Computed values

According to LAK on r2SCAN geometries, an In atom (bonded to 4 O; 3.32 Å from the defect) at an O vacancy (charge 0; the missing O was bonded to 2 Ga and 1 Zn; nearest metals Ga at 1.6 Å, Zn at 1.6 Å, Ga at 1.7 Å, Zn at 3.1 Å and In at 3.3 Å) in amorphous InGaZnO4 (remark: such values missed their lab check, which had only other elements; a learned potential made the glass) has a ¹¹⁵In NMR quadrupolar coupling parameter C_Q of 171 MHz.